DFT results

Compound; Case; Functional; Remark; O 1s XPS binding energy shift vs. the mean over O atoms in the defect-free film [eV]
amorphous InGaZnO4 (cooled at 270 K/ps); "O atom (of a hydroxyl; neighbours In at 2.16 Å (which has 6 O), In at 2.25 Å (6 O), Zn at 2.26 Å (5 O), Zn at 2.45 Å (5 O); H at 0.969 Å; 0.97 Å from the defect) at interstitial H (charge +1; as a hydroxyl; nearest metals In at 2.5 Å, Zn at 2.5 Å, Zn at 2.7 Å, Zn at 2.7 Å and In at 2.7 Å)"; HSE06 ΔSCF on r2SCAN geometries; "a learned potential made the glass; without the cell's charged background, about 0.2 eV higher per unit of positive charge"; 1.49